Calculated properties

With r²SCAN+rVV10, we obtain for a bilayer of H-MoSeTe (Te-Mo-Se from the bottom) on H-MoSeTe (Se-Mo-Te from the bottom) sliding from AbA BcB to AbA CaC stacking (sites lettered from the bottom, anions in capitals) (remark: not checked against measurements) a barrier height per unit area along the sliding path of 1.430 meV/Å², a peak interlayer shear stress τ_max of 365 MPa, a C11 component of the monolayer's 2D stiffness tensor of 104.8 N/m and a C12 component of the monolayer's 2D stiffness tensor of 23.0 N/m.